Calculated properties

* AsTeY2 [R-3m]: r2SCAN+rVV10 density 5.92 g/cm³, energy above competing phases 13 meV/atom, cohesive energy 5.34 eV/atom, states at Fermi level 0.38 per eV per atom
* Ga3Pd5 [Pbam]: DFT-r2SCAN density 10.57 g/cm³, energy above competing phases 13 meV/atom, cohesive energy 4.26 eV/atom, states at Fermi level 0.39 per eV per atom
* Ca2AgSi3 [Fmmm]: DFT-r2SCAN density 3.51 g/cm³, energy above competing phases -78 meV/atom, cohesive energy 4.02 eV/atom, states at Fermi level 0.13 per eV per atom
* keutschite (AgAsCu2S4): DFT-r2SCAN density 4.68 g/cm³, energy above competing phases 21 meV/atom, cohesive energy 3.41 eV/atom
* Ta4CoBe [I422]: DFT-r2SCAN density 14.61 g/cm³, energy above competing phases 28 meV/atom, cohesive energy 6.88 eV/atom, states at Fermi level 0.80 per eV per atom
* Ag3STe [P-1]: DFT-r2SCAN density 6.98 g/cm³, energy above competing phases 59 meV/atom, cohesive energy 2.81 eV/atom, states at Fermi level 0.25 per eV per atom
* Ba6S8Zr [Fm-3m]: r2SCAN+rVV10 density 3.96 g/cm³, energy above competing phases 46 meV/atom, cohesive energy 5.22 eV/atom
* MgMnO6Ti2 [R3]: r2SCAN+U+rVV10 density 4.29 g/cm³, energy above competing phases 3 meV/atom
* CY [Fm-3m], non-spin-polarized: DFT-r2SCAN density 5.09 g/cm³, cohesive energy 5.95 eV/atom, states at Fermi level 0.793 per eV per atom
* mertieite-II (Pd8Sb3): DFT-r2SCAN density 10.98 g/cm³, energy above competing phases -7 meV/atom, cohesive energy 4.13 eV/atom, states at Fermi level 0.35 per eV per atom
* Fe4O5 [Cmcm]: r2SCAN+U density 5.58 g/cm³, energy above competing phases 68 meV/atom
* HgPt2S3 [P-3m1]: r2SCAN+rVV10 density 10.04 g/cm³, energy above competing phases -19 meV/atom, cohesive energy 4.15 eV/atom, states at Fermi level 0.09 per eV per atom
* AlAu [Pnma]: DFT-r2SCAN density 10.77 g/cm³, energy above competing phases 5 meV/atom, cohesive energy 3.91 eV/atom, states at Fermi level 0.23 per eV per atom; vs experimental value: AlAu (monoclinic B31, P21/m): density = 10.7 g/cm³
* GeNd2P [Cmcm]: DFT-HSE06 density 6.38 g/cm³, energy above competing phases -4 meV/atom
* antiperovskite Mn3NRh: DFT-r2SCAN density 7.73 g/cm³, energy above competing phases -20 meV/atom, cohesive energy 4.50 eV/atom, states at Fermi level 0.39 per eV per atom
* monoclinic GeP: r2SCAN+rVV10 density 4.02 g/cm³, energy above competing phases -13 meV/atom, cohesive energy 3.82 eV/atom; vs experimental value: GeP (tetragonal high-pressure phase (distorted NaCl), quenched, I4mm): density = 4.9 g/cm³ (X-ray density)